formula & symmetry & system & theory & remark & result & measured \\
\hline
monoclinic MgPd4Sb & C2/m, #12 & - & r²SCAN & - & average DOS within approximately ±0.4 eV of the Fermi level 0.365 states/eV per atom & - \\
MnFe5Ni6 & P4/mmm & Pt substituting for Ni (site 2 of 3), 8.33% Pt & SOGGA & - & average DOS within approximately ±0.4 eV of the Fermi level 0.933 states/eV per atom; DOS spin polarization near E_F -8.23 %; total magnetic moment per cell 35.66 Bohr magnetons; largest local spin magnetic moment μ_spin 2.589 Bohr magnetons & - \\
tetragonal Ta3Si2 & P4/mbm, #127 & neutral Si vacancy defect (Vac_Si), 30-atom supercell & AM05 & - & average DOS within approximately ±0.4 eV of the Fermi level 0.464 states/eV per atom & - \\
tetragonal Rh3Pt12Cu & P4/mmm, #123 & Fe-for-Pt substitution (Fe_Pt) (site 3 of 5), x_Fe = 4.17% & r²SCAN & doubtful: the cells may be in different spin or electronic states, so their differences needn't come from the stated change & average DOS within approximately ±0.4 eV of the Fermi level 1.166 states/eV per atom; DOS spin polarization near E_F -2.14 %; total magnetic moment per cell 12.47 Bohr magnetons & - \\
monoclinic Rh3Pt4Pd & C2/m, #12 & - & HSE06 & - & average DOS within approximately ±0.4 eV of the Fermi level 1.163 states/eV per atom & - \\
tetragonal Ca2ZnGa4Al3 & P-4m2, #115 & - & r²SCAN & - & average DOS within approximately ±0.4 eV of the Fermi level 0.210 states/eV per atom & - \\
orthorhombic Hf2BN & Cmcm, #63 & neutral Hf vacancy defect (Vac_Hf) (5-fold site), 32-atom supercell & HSE06 & - & average DOS within approximately ±0.4 eV of the Fermi level 0.202 states/eV per atom & - \\
HfPd5Si & Cmmm & - & HSE06 & - & average DOS within approximately ±0.4 eV of the Fermi level 0.198 states/eV per atom & - \\
infinite-layer SrCuO2 & P4/mmm, #123 & Fe-for-Cu substitution (Fe_Cu), on 1 of 8 sublattice sites & PBEsol & doubtful: the cells may be in different spin or electronic states, so their differences needn't come from the stated change & average DOS within approximately ±0.4 eV of the Fermi level 0.195 states/eV per atom & - \\
tetragonal ferrosoferric oxide & I41/amd, #141 & - & LDA & doubtful: the cells may be in different spin or electronic states, so their differences needn't come from the stated change & average DOS within approximately ±0.4 eV of the Fermi level 1.386 states/eV per atom; DOS spin polarization near E_F -17.08 %; largest local spin magnetic moment μ_spin 3.281 Bohr magnetons & Fe3O4 (Fd-3m): ordered moment 3.6 μB (single crystal, for Fe, 298 K, B (octahedral) site, possibly 1.2% Ti, room temperature uncertain) \\
tetragonal IrIn3 & P42/mnm, #136 & Ag-for-In substitution (Ag_In) (8-fold site), on 1 of 24 sublattice sites & PBEsol & - & average DOS within approximately ±0.4 eV of the Fermi level 0.332 states/eV per atom & - \\
tetragonal VFe2Pt9 & P4/mmm, #123 & neutral vanadium on the Pt site (site 1 of 4), 48-atom supercell & r²SCAN & - & average DOS within approximately ±0.4 eV of the Fermi level 0.768 states/eV per atom; DOS spin polarization near E_F -6.99 %; largest local spin magnetic moment μ_spin 3.624 Bohr magnetons & - \\